Computed values

Within r²SCAN, an isolated [111] nanowire with a diameter of 0.56 nm, made of Ag (Fm-3m) (10 atoms per repeat) (remark: partly reconstructed from the ideal cut) is found to have a DOS at EF of 0.241 states/(eV atom).

the gas-phase reaction Mo(NEt2)4 → Mo(NEt2)3 + NEt2 was studied in ωB97M-V//PBE0-D3(BJ) (remark: not checked against measurements), where its reaction enthalpy for bond cleavage at 298 K equals 264.8 kJ mol⁻¹, its Gibbs free energy of reaction at 298 K and 1 bar equals 202 kJ mol⁻¹, its Gibbs free energy of reaction at 500 K and 1 bar equals 156 kJ mol⁻¹ and its Gibbs free energy of reaction at 700 K and 1 bar equals 110 kJ mol⁻¹.

hydrogen interstitial in low-density a-InGaZnO₄ with a density of 5.24 g cm⁻³ (charge -1, with H bonded to Ga at 1.65 Å, In at 1.96 Å, and 2.48 Å from the nearest O) was studied in r²SCAN (remark: a learned potential made the glass; this method's wavenumbers just missed their lab check), where its ω_max of H (harmonic) equals 1748 cm-1 and its Bader charge of H equals -0.47 e.

Within r2SCAN+rVV10//PBE0-D3(BJ), the gas-phase reaction Ni(Me-amd)2 → Ni(Me-amd) + Me-amd (Me-amd: N,N'-dimethylacetamidinate) (remark: not checked against measurements) is found to have a 298 K enthalpy of reaction of 372.3 kJ mol⁻¹.

Within r2SCAN+rVV10//rev-vdW-DF2, the reaction RuCl2(CO)2* → RuCl2(CO)* + CO* on Ru(0001) precovered with 9.8 O per nm² (1.02 nm² cell) (remark: the same calculation in rev-vdW-DF2 missed its lab check on clean surfaces' barriers; the layer rearranges into a higher form than its reference, and a lower one may exist; the barrier may be too high, as the path starts above the reactants' lowest state) is found to have an ETS − E(separately adsorbed products) of 1.43 eV.

An O atom (bonded to 2 In and 2 Zn; to 2 In and 1 Zn without the defect; 3.48 Å from the defect) at an O vacancy (charge 0; the missing O was bonded to 2 In and 2 Zn; nearest metals Zn at 1.5 Å, In at 1.9 Å, In at 2.4 Å, Zn at 2.6 Å and Zn at 3.0 Å) in a-InZnO (In:Zn = 1:3) was studied in r²SCAN (remark: such values missed their lab check; a learned potential made the glass; it may ionize in a larger cell; includes a lasting rearrangement of the glass; the sign means little, as η is near 1), where its ¹⁷O QCC (C_Q) equals -3.14 MHz and its asymmetry parameter of the nuclear quadrupole interaction equals 0.96.

Within r²SCAN, Gd-substituted wurtzite AlN (8.33% cation-site substitution) ((0001) film at -2% biaxial strain, one quasi-random Al44Gd4N48 cell, single domain) (remark: the same calculation in r2SCAN+rVV10 missed its lab check) is found to have a piezoelectric charge constant d33,f of a clamped film, perpendicular to the film plane of 3.13 pm/V.

InRhY (P-62m) (r2SCAN structure) was studied in LAK + Boltzmann transport with a constant mean free path (remark: not checked against measurements), where its Δρ⊥/ρ0 (orbital, averaged over three axes, Bλ = 100 T·nm) equals 3.3 %, its Δρ⊥/ρ0 (orbital, averaged over three axes, Bλ = 1000 T·nm) equals 55 %, its orbital LMR at B × MFP = 100 T nm (mean of three axes) equals 2.0 % and its orbital LMR at B × MFP = 1000 T nm (mean of three axes) equals 30 %.